DFT results

r²SCAN gives Al2BaH8 in P4/mnc a modulus of rigidity of 21 GPa and an E-modulus of 52 GPa. r2SCAN+rVV10 predicts that ZnCu2GeTeS3 in P1 has a modulus of rigidity of 34 GPa and an E-modulus of 88 GPa. r²SCAN predicts that a (01-15) slab of Al3FeLu2 in R-3m has a work function Φ of 3.72 eV. HSE predicts that Mg2Ca2As2O in I4/mmm has a calculated band gap Eg of 1.72 eV. HSE predicts that HgBeS2 in I-42d has a calculated band gap Eg of 2.49 eV. HSE predicts that VAgCl5 in P-1 has a calculated band gap Eg of 1.98 eV. DD-r2SCANH with spin-orbit coupling predicts that Ba2Sb2O7 in Imma has a lowest direct band-to-band transition energy minus band gap in DD-r2SCANH of 0.35 eV. r2SCAN+rVV10 predicts that a (110) slab of In2Ag2SeS3 in C2 has a surface energy of 0.52 J m-2. diffusion Monte Carlo on cohesion (with LDA's fixed nodes, against r2SCAN) gives KSi2O5H in C2/m a DMC correction to the cohesive energy of -0.02 eV atom⁻¹. HSE gives La4Si2O7Se3 in I4_1/amd a HSE06 Young's modulus of 121 GPa, a shear modulus (HSE06) of 46 GPa, a HSE06 bulk modulus of 105 GPa and a specific stiffness (E/ρ) of 21.0 GPa cm³/g. r²SCAN gives a (110) slab of SnRh2Mg in Fm-3m a work function Φ of 4.49 eV. r²SCAN gives GaCoFe4 in P4/mmm a ΔEf of -0.08 eV atom⁻¹. AMSET (on r2SCAN's bands) predicts that ordered LiTe0.5S1.5 in P2_1/c has a μe in the photovoltaic cell of 74.5 cm²/(V s) and a hole mobility μp in the solar cell of 55.4 cm²/(V s). r²SCAN gives AgPF6 in Fm-3m a ρ of 3.11 g/cm³, an energy relative to the most stable decomposition products of 34 meV/atom and a cohesive energy Ec of 3.86 eV atom⁻¹. r2SCAN+rVV10 predicts that a (0001) slab of pilsenite (Bi4Te3) has a surface energy of 0.22 J m-2. r2SCAN+DMFT at 600 K, paramagnetic gives IrSr3N3 in P6_3/m a correlation-induced mass enhancement calculated with DMFT of 1.03, a Sommerfeld coefficient γ per formula unit from DMFT of 5.9 mJ/(mol K²), a DMFT instantaneous local magnetic moment of 1.272 μB, a DMFT local moment m_loc on long timescales of 0.05 μB and a DMFT spectral gap in the paramagnetic state of 0.0 eV.